Calculated properties

At the r²SCAN+rVV10 level, rhombohedral Rb3Au3P2 (rubidium gold phosphide) (space group No. 166) shows a frequency of the softest optical mode at the Brillouin-zone center of 43 cm^-1 and a highest optical phonon frequency for q → 0 including the nonanalytic term of 336 cm^-1.